DFT results

| Formula | Symmetry | System | Method | Remark | Result |
|---|---|---|---|---|---|
| PH3 adsorbed on α-cristobalite SiO2(101) with 4.9 Cl per nm² | - | 0.61 intact molecules per nm² | r2SCAN+rVV10 | not checked against measurements | adsorption energy, negative when adsorption is favourable -0.22 eV |
| ordered ZnSe0.25S0.75 | P-43m | interstitial C (C(i)), ordered compound, μi set to the pure elements | HSE06 | a lower state may be missing; not checked against measurements | defect formation energy of the -1 charge state for EF at the valence band edge 7.65 eV |
| single Cl-for-O substitution in amorphous-phase InGaZnO4 | - | average over sites | DD-PBE0 | a learned potential made the glass; not checked against measurements; some of its traps are shallow in r2SCAN, and may ionise in a larger cell | (−1/+1) charge transition level below the CBM -0.34 eV |
| gas-phase reaction MoO2(acac)2 + SiH3NHSiH3 → MoO2(N(SiH3)2)(acac) + Hacac | - | second reactant: a molecular model of an imide bridge; surface modeled: silicon nitride; Hacac: acetylacetone (enol), acac: acetylacetonate | r2SCAN-D4//ωB97X-D3(BJ) (ωB97X-V for some structures) | not checked against measurements; the saddle lies below the separated products | activation enthalpy at 298 K relative to the separated reactants on the singlet surface 12.0 kJ mol⁻¹ |
| bare Rh(111) substrate | - | ordered monolayer of the phosphonic acid C12H27O3P (R-PO(OH)2 → RPO3H* + ½ H2, R = dodecyl), coverage 4.6 molecules nm⁻², 2 per surface cell | BEEF-vdW on rev-vdW-DF2 geometries | this kind of calculation missed its lab check; such changes were mostly too negative | coating-induced work function change -1.32 eV |
| H-precovered GaN(000-1) | - | neutral Y atom on Ga's site, H coverage of 3/4 monolayer, surface supercell of 1.05 nm² | r2SCAN+rVV10 | includes a rearrangement of the surface | d̄_Y-host, fourth atomic layer 2.32 Å |
| SiF3CH3* dissociation to CH3* and SiF3* on the Si termination of ZrSi2(021) (c < a < b setting) | - | - | r2SCAN+rVV10//rev-vdW-DF2 | not checked against measurements | ΔEr (each adsorbed species calculated separately) -1.10 eV |
| HfF4 (100) surface | - | reaction Hf* + 4 F* + DME(g) → Hf vacancy + HfF4(DME)(g) (DME = 1,2-dimethoxyethane) at a top Hf atom (originally bonded to 6 F), surface area of 1.52 nm² per cell | HSE06-D3(BJ)//r2SCAN+rVV10 | not checked against measurements | overall energy of reaction per atom etched 1.98 eV |
| InGaZnO4 (R3m) with Y on 11.1% of the Zn sites (1.4×10²¹ cm⁻³) | - | crystal with Ga and Zn in separate layers, periodic array of neutral dopants, at the undoped r2SCAN lattice, no spin-orbit coupling | LAK on r2SCAN geometries | not checked against measurements | εF − εc for the undoped host with a jellium background at matched electron concentration 1.312 eV |
| amorphous 3:1:2 indium-gallium-zinc oxide | - | O atom (neighbours Ga at 1.92 Å (which has 5 O), Zn at 2.07 Å (4 O), In at 2.12 Å (4 O), Zn at 2.25 Å (5 O); 3.31 Å from the defect) at an O vacancy (charge 0; the missing O was bonded to 3 In; nearest metals In at 1.9 Å, In at 1.9 Å, In at 2.3 Å, Zn at 3.5 Å and Zn at 3.5 Å), convolved with a 1 eV broadening function, energies calibrated on the observed peak of ZnO | r2SCAN with a full core hole | not checked against measurements; a learned potential made the glass | O K-edge absorption cross section at the 1st of 4 peaks 0.37 Mb; oxygen K-edge photoabsorption cross section at peak 2 of 4 1.33 Mb; σ_abs at the 3rd of 4 O K-edge peaks 0.67 Mb; O K-edge absorption cross section at the 4th of 4 peaks 0.33 Mb |
| bare monoclinic HfO2(-111) | - | surface Hf atom (bonded to 6 O and H; 1.4 Å below the adsorbate-free surface's top heavy atom; one of 3 alike) beside intact adsorbed Si2H6, coverage 0.76 per nm² | HSE06 ΔSCF on r2SCAN+rVV10 geometries | its lab check passed, but had no case like this; its calibration, in a metal, may not carry over; at best metastable, as a reacted form is lower; less sure for a transition metal in a compound | Hf 4f7/2 core-level binding energy (CLBE, from the surface's pre-adsorption vacuum level, aligned to one measured peak) 21.56 eV |
| Re | P63/mmc | O hopping between interstitial positions | r2SCAN | this method missed its lab check on diffusivities; reaching this path from the most stable site may cost more | classical migration barrier in the [001] direction (no zero-point correction) 1.24 eV; ZPE-corrected diffusion barrier along [001] 1.20 eV |